Computed values

cubic cesium tantalate
functional: HSE06, on the structure from r2SCAN, of the electrons alone, at long wavelengths
refractive index n (HSE06): 2.287
birefringence at the HSE06 level: 0.000